Simulation summary

Within RPBE, zinc replacing titanium in titanium disilicide (Fddd) (with a the shortest axis and c the longest) (remark: not checked against measurements) is found to have a formation energy relative to that of Zn's most stable site (extreme Ti-rich limit, where a native defect costs no energy) of 3.10 eV, a formation energy relative to that of Zn's most stable site (extreme Si-rich limit, where a native defect costs no energy) of 0.00 eV and a formation energy relative to that of Zn's most stable site (chemical potentials midway between their two extremes) of 0.58 eV.